DFT results

We ran r2SCAN meta-GGA on Ti2TaBi in P4/mmm and found that its electrons per atom (filled shells, Ti 3d) is 2.9, its band centre from the Fermi level (filled shells, Ti 3d) is -1.51 eV, its electrons per atom (filled shells, Ta 5d) is 4.2, its band centre from the Fermi level (filled shells, Ta 5d) is -1.60 eV, its electrons per atom (filled shells, Bi 6s) is 1.6 and its band centre from the Fermi level (filled shells, Bi 6s) is -12.06 eV.
We ran r2SCAN meta-GGA on Cu1 O8 Se2 Sr1 in No. 2 and found that its formation energy is -1.21 eV per atom.